formula & system & theory & remark & log10 of the rate constant of the reaction from the adsorbed state in s⁻¹ (250 °C) \\
\hline
amorphous SiO2 with 4.1 OH per nm² & reaction O-H* + MoCp2H2 → O-MoH2(C5H5)* + CpH (MoCp2H2 = bis(cyclopentadienyl)dihydridomolybdenum), 1.45 nm² cell, gas at 10 Pa & transition-state theory on rev-vdW-DF2//r²SCAN+rVV10 & this method missed its lab check on sticking probabilities; one patch of a glass that a learned potential made; the adsorbed and transition states count from slightly different forms of the surface; the reference surface relaxed to a lower form; the slab has a lower form; with estimated vibrations & 2.9 \\